[r²SCAN] TaTiCN [R3m], Nb replacing Ta, substituted fraction x = 1/7: substitution energy = 0.03 eV
[LDA] AlGa2NAs2 [Imm2], Bi replacing As (next to 4 Ga), substituted fraction x = 1/10 (remark: doubtful: it includes the strain energy of another functional's geometry): substitution energy = 1.64 eV